AlInS6Zn3 (space group R3) by DFT (r2SCAN) → static dielectric constant 8.6
LuSb2O4Cl (space group P4/mmm), +2.4% biaxial strain in the (100) plane by r²SCAN+D3(BJ) → static dielectric constant 44.0
Cd2Sb2O7 (space group C2/m) by DFT (PBEsol) → static dielectric constant 11.3
BaF6Pd (space group Fm-3m) by DFT (PBEsol) → static dielectric constant 4.7
RbS2Y (space group R-3m), on the lattice of CsYS2 by DFT (PBEsol) → static dielectric constant 13.6
Al5As2P2Sb (space group C2) by DFT (r2SCAN) → static dielectric constant 10.4
Cl4InNaRb2 (space group P2/m) by DFT (PBEsol) → static dielectric constant 10.6
Ba4Hf3O10 (space group I4/mmm), at 4 GPa by r²SCAN+D3(BJ) → static dielectric constant 27.5